Computed values

crystal; space group; case; theory; remark; result
Al₂Cu; I4/mcm; randomly distributed B interstitials, 6.2 defects per 100 lattice sites; PBEsol; the interstitials may not be on their most stable site; "closest B···B contact 3.37 Å; closest B···Cu contact 2.08 Å; closest B···Al contact 2.04 Å; closest Cu···Cu contact 2.34 Å; closest Cu···Al contact 2.38 Å; closest Al···Al contact 2.52 Å"
interstitial H in amorphous In-Sn-Zn oxide (In:Sn:Zn = 4:1:1); -; charge +1, as a hydroxyl whose O is bonded to Zn at 2.05 Å, In at 2.22 Å, In at 2.23 Å, with the next O 1.92 Å from H; r²SCAN; "a learned potential made the glass; this method's wavenumbers just missed their lab check"; "harmonic O–H bond-stretching wavenumber 3463 1/cm; interatomic distance of the O–H bond 0.979 Å; Bader charge of H 0.61 e"